C8O7P2Sn2 (space group P-3) by r2SCAN+rVV10 -> net moment 0.0 μB/atom
B2Be2CaCo4 (space group P-4) by r2SCAN meta-GGA -> net moment 0.0 μB/atom
Cd2Co3O8 (space group R-3m) by r2SCAN meta-GGA -> density 6.20 g/cm³, cohesive energy 4.17 eV/atom
B2NiSc (space group Pnma) by r2SCAN meta-GGA -> net moment 0.0 μB/atom
F11K5Ni2 (space group P4mm) by r2SCAN+U -> density 3.02 g/cm³, energy above competing phases 72 meV/atom
B2BaMoO6 (space group P-1) by r2SCAN+U -> largest atomic moment 1.13 μB, magnetisation 0.00 T, lead of parallel spins over the best other order -3 meV per magnetic atom
NbNi5Te2 (space group I4/mmm), compare: mixture by RPBE against the same mixture -> energy in RPBE above the mixture of its competing phases 10 meV per atom
PbS2Sn (space group R-3m) by HSEsol -> density 6.57 g/cm³, energy above competing phases 52 meV/atom; vs measured: PbS2Sn (teallite, Pnma): density 6.36 g/cm³ (measured specific gravity)
BLiMn2O4 (space group I-42m) by r2SCAN meta-GGA -> energy of formation -2.2 eV/atom
AlCo2Si2 (space group P3m1) by r2SCAN meta-GGA -> spin polarisation of the current, negative for the minority spin 0.0 %
BeK4P2 (space group R-3m) by r2SCAN meta-GGA -> net moment 0.0 μB/atom
V2O5 (divanadium pentoxide) (space group Fdd2) by r2SCAN meta-GGA -> density 2.35 g/cm³, cohesive energy 5.79 eV/atom; vs measured: V2O5 (Pmmn): density 3.357 g/cm³, cohesive energy 5.56 eV per atom
Lu2Cr2O7 (space group P41212) by r2SCAN+U -> density 6.74 g/cm³, energy above competing phases 85 meV/atom
RuV2O6 (space group P21/c) by r2SCAN meta-GGA -> net moment 0.0 μB/atom
As3CTi5 (space group P6_3/mcm) by r2SCAN meta-GGA -> net moment 0.0 μB/atom
AgAuBi2S4 (space group C2/c) by r2SCAN+rVV10 -> net moment 0.0 μB/atom
BiCoIrO6 (space group P312) by r2SCAN meta-GGA -> calculated band gap 0.2 eV
AgF6K2 (space group C2/m) by r2SCANh -> calculated least direct gap 1.67 eV, density 3.75 g/cm³
orthorhombic barium metagermanate by HSE06 hybrid DFT -> net moment 0.0 μB/atom
FeMnO3 (space group C2) by r2SCAN+U -> density 5.19 g/cm³; vs measured: FeMnO3 (bixbyite, Ia-3): density 5.032 g/cm³ (X-ray)
GaLi2O4Tl (space group I-42m) by r2SCAN meta-GGA -> volume 12 Å³/atom
Cu3KNa2Te3 (space group P-6m2) by r2SCAN meta-GGA -> energy of formation -0.6 eV/atom
LaMn2O5Sr (space group P4/mmm) by r2SCAN+U -> energy of formation -2.8 eV/atom
BaBe3La2Si3 (space group P-6m2) by r2SCAN+rVV10 -> volume 22 Å³/atom